DFT results

- ZrMnZnCu₃ (#160): PET-OMat-S (machine-learned potential) energy of mixing from ZrMnZn4 and ZrMnCu4 in the F-43m structure -23.64 meV/atom